Simulation summary

## rhombohedral Ru4Sc3Zr [R-3m]
r²SCAN results
V_zz at the Zr nucleus: 0.41 ×10²¹ V/m²
Zr quadrupolar asymmetry parameter η_Q: 0.00
unsigned quadrupole coupling constant (QCC) of Zr: 1.75 MHz
highest zero-field quadrupole resonance frequency of the Zr nuclei: 0.526 MHz

## rhombohedral gadolinium oxide [R-3c]
r²SCAN results
V_zz at the Gd nucleus: 11.7 ×10²¹ V/m²
Gd quadrupolar asymmetry parameter η_Q: 0.00
unsigned quadrupole coupling constant (QCC) of Gd: 359 MHz
highest zero-field quadrupole resonance frequency of the Gd nuclei: 180 MHz
V_zz at the O nucleus: -0.84 ×10²¹ V/m²
O quadrupolar asymmetry parameter η_Q: 0.39